- HfSeTe, substitutional antimony on the selenium site in a sheet, 25% Sb-doped: DFT (r2SCAN) (remark: doubtful) work function 5.4 eV
- CoNiSi4 [P4/mmm], Mn substituting for Co, 1 in 4: DFT (LDA) density of states within about 0.4 eV of the Fermi level 0.298 states/eV per atom